Relaxed structures from a DFT study of Ru(cyclo[CH2CHCHCHCHCH])(CO)3 adsorbed on Ru(10-11)

They can include metastable forms and reference structures, such as a clean host or a free molecule. Learned potentials proposed many of the starting structures, and made any amorphous part.

A slab (C9H7O3Ru97), relaxed in rev-vdW-DF2 with the first 48 atoms held:
116
Lattice="12.7002 0 0 -2.2867 12.4927 0 0 0 25" pbc="T T F"
Ru -0.196 1.928 6
Ru 6.154 1.928 6
Ru 1.54 4.01 6
Ru 7.89 4.01 6
Ru 3.275 6.092 6
Ru 9.625 6.092 6
Ru -1.339 8.174 6
Ru 5.011 8.174 6
Ru 0.396 10.256 6
Ru 6.746 10.256 6
Ru 2.132 12.338 6
Ru 8.482 12.338 6
Ru 2.401 1.528 6.343
Ru 8.751 1.528 6.343
Ru 4.136 3.61 6.343
Ru 10.486 3.61 6.343
Ru -0.478 5.692 6.343
Ru 5.872 5.692 6.343
Ru 1.257 7.774 6.343
Ru 7.607 7.774 6.343
Ru 2.993 9.856 6.343
Ru 9.343 9.856 6.343
Ru -1.622 11.938 6.343
Ru 4.728 11.938 6.343
Ru 4.419 1.61 8.058
Ru 10.769 1.61 8.058
Ru -0.196 3.692 8.058
Ru 6.154 3.692 8.058
Ru 1.54 5.774 8.058
Ru 7.89 5.774 8.058
Ru 3.275 7.856 8.058
Ru 9.625 7.856 8.058
Ru -1.339 9.939 8.058
Ru 5.011 9.939 8.058
Ru 0.396 12.021 8.058
Ru 6.746 12.021 8.058
Ru 0.665 1.21 8.401
Ru 7.015 1.21 8.401
Ru 2.401 3.292 8.401
Ru 8.751 3.292 8.401
Ru 4.136 5.374 8.401
Ru 10.486 5.374 8.401
Ru -0.478 7.456 8.401
Ru 5.872 7.456 8.401
Ru 1.257 9.539 8.401
Ru 7.607 9.539 8.401
Ru 2.993 11.621 8.401
Ru 9.343 11.621 8.401
Ru 2.66 1.312 10.12
Ru 4.41 3.385 10.137
Ru 10.777 3.382 10.118
Ru -0.2 5.466 10.142
Ru 6.133 5.475 10.105
Ru 1.533 7.545 10.143
Ru 9.616 9.617 10.148
Ru -1.344 11.706 10.149
Ru 9.032 1.311 10.181
Ru 7.886 7.54 10.154
Ru 3.27 9.627 10.152
Ru 4.997 11.711 10.16
Ru 5.252 0.917 10.542
Ru 11.622 0.896 10.492
Ru 0.685 2.962 10.492
Ru 7.001 2.961 10.483
Ru 2.406 5.035 10.485
Ru 8.742 5.048 10.484
Ru 4.139 7.136 10.479
Ru 10.463 7.139 10.489
Ru -0.481 9.224 10.473
Ru 5.876 9.24 10.477
Ru 1.253 11.324 10.486
Ru 7.598 11.322 10.484
Ru 10.807 5.123 12.125
Ru 4.432 5.162 12.14
Ru -0.176 7.212 12.14
Ru 6.17 7.235 12.131
Ru 1.569 9.281 12.14
Ru 7.927 9.267 12.14
Ru 9.659 11.34 12.139
Ru 0.939 0.929 12.152
Ru 7.351 0.95 12.217
Ru 2.677 3.04 12.171
Ru 9.069 3.064 12.166
Ru 3.298 11.34 12.154
Ru 11.643 2.688 12.401
Ru 0.645 4.763 12.406
Ru 7.003 4.767 12.427
Ru 2.389 6.826 12.419
Ru 4.125 8.893 12.428
Ru 10.489 8.909 12.425
Ru -0.502 10.936 12.408
Ru 5.867 10.915 12.426
Ru 3.53 0.479 12.512
Ru 9.985 0.523 12.483
Ru 8.778 6.813 12.495
Ru 5.314 2.665 12.573
C 8.371 1.172 14.007
C 7.916 4.97 14.165
C 2.744 2.853 14.316
Ru 7.503 2.933 14.311
C 2.517 1.415 14.392
C 4.114 3.33 14.425
O 9.248 0.461 14.537
H 1.478 1.087 14.556
H 4.252 4.397 14.647
O 8.579 5.874 14.645
C 3.585 0.5 14.673
C 5.202 2.42 14.717
H 1.951 3.509 14.696
H 1.007 12.001 15.038
H 5.695 0.343 15.082
C 4.865 1.042 15.264
H 5.954 2.951 15.423
C 8.605 3.076 15.838
H 4.751 1.116 16.368
O 9.294 3.18 16.759
